We ran r²SCAN+rVV10 on Mg2HgZnTe4 (I-42m) and found that its density ρ is 5.30 g/cm³, its energy relative to competing phases is 14 meV atom⁻¹ and its cohesive energy (E_coh) is 2.68 eV atom⁻¹. We ran r²SCAN+rVV10 on monoclinic InAsSe (No. 12) and found that its density ρ is 5.56 g/cm³, its energy relative to competing phases is 101 meV atom⁻¹ and its cohesive energy (E_coh) is 3.16 eV atom⁻¹. When monoclinic Al7BN8 (No. 8) is calculated with r2SCAN meta-GGA, the density ρ is 3.30 g/cm³, the energy relative to competing phases is 136 meV atom⁻¹ and the cohesive energy (E_coh) is 5.82 eV atom⁻¹. When tetragonal CuHg2BS4 (No. 121) is calculated with r²SCAN+rVV10, the density ρ is 6.53 g/cm³, the energy relative to competing phases is 78 meV atom⁻¹ and the cohesive energy (E_coh) is 3.30 eV atom⁻¹. When orthorhombic Cu6Au5Si (No. 71) is calculated with r2SCAN meta-GGA, the density ρ is 13.60 g/cm³, the energy relative to competing phases is 34 meV atom⁻¹, the cohesive energy (E_coh) is 3.79 eV atom⁻¹ and the DOS at E_F is 0.26 per eV per atom. We ran r²SCAN+D4 on rhombohedral bismuth antimonide (BiSb) (No. 160) and found that its density ρ is 8.21 g/cm³ and its energy relative to competing phases is -9 meV atom⁻¹. Experiment gives BiSb (R-3m) a density of 8.392 g/cm³ (284.15 K, specific gravity of Bi-Sb alloy). When Rb3NaCr2O8 (P-3m1) is calculated with r2SCAN meta-GGA, the density ρ is 3.57 g/cm³, the energy relative to competing phases is -9 meV atom⁻¹ and the cohesive energy (E_coh) is 4.50 eV atom⁻¹. When orthorhombic RbZnCl3 (No. 36) is calculated with r²SCAN+rVV10, the density ρ is 3.12 g/cm³, the energy relative to competing phases is 5 meV atom⁻¹ and the cohesive energy (E_coh) is 3.11 eV atom⁻¹.